Formula, Space group, System, Theory, Remark, Result
amorphous 10:1:1 indium-gallium-zinc oxide, -, "O atom (bonded to 3 In and 1 Zn at 1.89 to 2.21 Å), melt-quench model no. 4, without defects", LAK on r2SCAN geometries, such values missed their lab check; a learned potential made the glass, quadrupole coupling C_Q of ¹⁷O -0.50 MHz
"cleavage of iodine from surface-bound SiI3CH3, with SiI2CH3 and I both staying adsorbed, on TaSi2(10-12) terminated by silicon", -, -, harmonic transition-state theory on rev-vdW-DF2, this method missed its lab check on barriers, log10 of the forward rate constant in s⁻¹ (200 °C) 9.5; log10 of the forward rate constant in s⁻¹ (300 °C) 10.1; log10 of the forward rate constant in s⁻¹ (400 °C) 10.4; log10 of the reaction probability per collision from the gas (300 °C) -1.9
ZrSi, Cmcm, substitutional Zr on the Si sublattice paired with a single Si vacancy, r²SCAN, not checked against measurements, migration volume (along c) 4.6 Å³; Vineyard attempt frequency (along c) 26 THz; magnitude of the saddle's imaginary frequency (along c) 1.9 THz
H3PO4 attack on a B(OH)2-NHSiH3 cluster representing SiBN with B–N bond rupture in aqueous medium, -, "microsolvated by 3 extra waters, 1 mol/L etchant, associative route", ωB97M-V/SMD//B3LYP-D4, this method missed its lab check; the change with temperature is unreliable, "Gibbs energy barrier at 80 °C (largest rise from the reactants or any minimum reached first) 62.5 kJ/mol; log10 of the Eyring rate per bond in s⁻¹ (80 °C, 1 mol/L of etchant) 3.6; Gibbs energy barrier at 160 °C (largest rise from the reactants or any minimum reached first) 77.8 kJ/mol; log10 of the Eyring rate per bond in s⁻¹ (160 °C, 1 mol/L of etchant) 3.6"
loss of SH from SiF(SH) to give SiF in the gas phase, -, -, PBE0-D3(BJ)//ωB97X-D3(BJ), not checked against measurements, bond dissociation energy at 0 K 3.72 eV
an isolated pair of neutral Fe and Ir atoms, -, "lowest electronic state found, relative to the separate atoms", scalar-relativistic LDA, "not checked against measurements; lacks spin-orbit coupling, which matters here", interaction energy (1.6 Å apart) -0.040 eV; interaction energy (1.8 Å apart) -4.542 eV; interaction energy (2 Å apart) -5.672 eV
free-standing rock-salt (Fm-3m) MgO(100) slab with 8 cation layers, -, "2×2 supercell, 5 H2O adsorbed on each surface per 35 Å² cell", one-shot HSE06 on r2SCAN+rVV10 orbitals and geometries, not checked against measurements; some molecules are loosely bound and turn easily; sensitive to the arrangement of H; the k-mesh can miss a band edge, ionisation energy (mean of both faces) 5.37 eV; electron affinity (mean of both faces) 0.65 eV; calculated band gap (counting any surface states) 4.72 eV
vitreous SiO2, -, "reaction Si-O + HBr → Si-Br + H-O of one molecule with one Si-O bond, single 1.64 Å bond picked for low TS energy, attacked Si 4-fold coordinated by O, leaving O 2-fold coordinated by Si, bond angle at that O 128°", rev-vdW-DF2 on r2SCAN+rVV10 geometries, the same calculation in r2SCAN+rVV10 missed its lab check on reaction energies; a learned potential made the glass, "reaction energy (from the free gas and the empty glass, negative if favourable) 0.10 eV"
(111)-oriented germanium in which every top surface atom carries one H atom, -, "etch step (*Ge)3GeH + H2O(g) + H2O(g) → (*Ge)3Ge(OH) + H2(g) + H2O(g) (H2O replacing H, with a second H2O as the proton's relay), supercell cross-section 1.25 nm²", r2SCAN+rVV10, -, zero-point correction to the activation barrier (from the adsorbed state) -0.11 eV; zero-point correction to the transition-state energy (relative to the separated reactants) 0.03 eV; zero-point correction to the co-adsorption energy of both molecules before reaction 0.14 eV; zero-point correction to the reaction energy (from the separated reactants to the separated products) -0.15 eV
a-GaZnO (Ga:Zn = 1:2), -, "O atom (bonded to 2 Ga and 1 Zn at 1.84 to 1.96 Å), melt-quench model no. 1, without defects", HSE06 on r2SCAN geometries, such values missed their lab check; a learned potential made the glass, quadrupole coupling C_Q of ¹⁷O 4.98 MHz
rock salt Ga0.75Sc0.25N with Lu on 2.08% of the cation sites, -, "stress-free, one quasi-random Ga35Sc12LuN48 cell", HSE06 on r2SCAN+rVV10 geometries, the same calculation in r2SCAN+rVV10 missed its lab check, energy relative to the wurtzite phase 515.4 meV per formula unit
the reaction SiH2CH2CHCH2* → CH2CHCH2* + SiH2* on Co/Si-terminated CoSi2(110), -, -, rev-vdW-DF2, "this method missed its lab check; the barrier may be too low, as DFT didn't follow the whole path; a much lower path may exist", activation barrier from the adsorbed reactant 1.13 eV
isolated neutral He–O atom pair, -, lowest-energy electronic state found, scalar-relativistic r2SCAN, -, highest occupied orbital energy (0.25 Å apart) -11.47 eV; highest occupied orbital energy (0.3 Å apart) -11.17 eV; highest occupied orbital energy (0.35 Å apart) -10.89 eV; highest occupied orbital energy (0.4 Å apart) -10.61 eV; highest occupied orbital energy (0.45 Å apart) -10.33 eV; highest occupied orbital energy (0.5 Å apart) -10.06 eV
vacant N site near the interface of Si3N4 on both polar faces of Al0.25Ga0.75N, -, "1.2 Å into the amorphous Si3N4 from interface 1, the metal face, (0001), of Al0.25Ga0.75N against Si3N4, at a site bonded to 1 Ga + 2 Si", TASK, one site in one model; a metastable level in HSE06; the glass itself may hold the carrier; the same calculation in HSE06 missed its lab check, transition level above valence band of Al0.25Ga0.75N (+3/+2) 0.81 eV
amorphous 3:2:1 indium-gallium-zinc oxide, -, "O atom (bonded to 1 In, 1 Ga and 1 Zn; to 2 In, 1 Ga and 1 Zn without the defect; 3.35 Å from the defect) at interstitial H (charge -1; as H on metal; nearest metals In at 1.7 Å, Zn at 2.8 Å, In at 3.1 Å, Ga at 3.2 Å and Ga at 3.2 Å)", r²SCAN, "such values missed their lab check; a learned potential made the glass; usually not the lowest form at this charge; the sign means little, as η is near 1", quadrupole coupling C_Q of ¹⁷O -3.14 MHz; field-gradient asymmetry η 0.97
SrRh2P2, I4/mmm, r²SCAN geometry, HSE06, -, "product ρλ of resistivity and mean free path (constant mean free path, along a) 14.5 ×10⁻¹⁶ Ω m²; product ρλ of resistivity and mean free path (constant mean free path, along c) 15.8 ×10⁻¹⁶ Ω m²; product ρλ of resistivity and mean free path (constant mean free path, from the conductivity's mean over directions) 14.9 ×10⁻¹⁶ Ω m²"
GaAs (F-43m) with a substitutional cadmium concentration of 1.4×10²¹ cm⁻³ (6.25% of the gallium sublattice), -, "neutral dopants arranged periodically, cell fixed to the undoped r2SCAN cell", r²SCAN, the same calculation in HSE06 missed its lab check, change from spin-orbit coupling in the optical effective mass (undoped host with as many holes in rigid bands) 17 %
gas-phase dissociation 2-C4F8⁻ → CF3CFCF + CF3⁻, -, parent molecule: (E)-octafluoro-2-butene, ωB97M-V//ωB97X-D3(BJ), not checked against measurements; the ion is twisted about the double bond, dissociation energy at 0 K 3.54 eV
wurtzite AlN, -, "antimony incorporated on the aluminum sublattice (Sb_Al), direction-averaged, defect charge -2, carrier-phonon scattering not included", r2SCAN + T-matrix and Boltzmann transport, "this method missed its lab check on dopants that give free carriers; the defect's scattering is probably a little low; rough, as it's largely extrapolated to long waves", lattice thermal conductivity at 300 K (1e21 defects/cm³) 22.8 W/(m K)
baddeleyite-type HfO2, -, "interstitial cobalt atom (Co_i), total magnetization (μB): 1 for q = 0, 0 for q = -1", HSE06, a lower electronic state was found; such energies were too low in their lab check, vertical photoionization energy (electron release from charge -1) 1.54 eV
Sn on Ga's site with added H near the interface of amorphous HfO2 on amorphous InGa3Zn2O8, -, 2.6 Å into the amorphous InGa3Zn2O8 from interface 1, HISS, one site in one model; shallow levels aren't counted; includes a wider rearrangement of the stack, stable charge across the gap of amorphous InGa3Zn2O8 2 e
amorphous InGaZnO4 (cooled at 3 K/ps), -, "Zn atom (bonded to 5 O; to 4 O without the defect; 3.68 Å from the defect) at an O vacancy holding two H (charge +2; as one H on metal and a hydroxyl; the missing O was bonded to 2 In, 1 Ga and 1 Zn; nearest metals Ga at 1.9 Å, Zn at 2.1 Å, In at 2.3 Å, In at 2.5 Å and Zn at 3.3 Å)", HSE06 on r2SCAN geometries, such values missed their lab check; a learned potential made the glass, quadrupole coupling C_Q of ⁶⁷Zn 32.0 MHz
the gas-phase ion-pair formation e⁻ + HfCl(OH)2 → HfCl(OH)⁺ + OH⁻ + e⁻, -, -, CCSD(T)//ωB97X-D3(BJ), not checked against measurements, thermochemical threshold energy at 0 K 10.91 eV
one Ir atom on a freestanding ML h-BN membrane with a tetra-vacancy (N site and its three nearest-neighbour sites empty), -, "adatom binding site, substrate supercell of 68 atoms", r2SCAN+rVV10, -, highest filled level relative to the vacuum (on the atom's side) -6.01 eV; lowest empty level relative to the vacuum (on the atom's side) -5.46 eV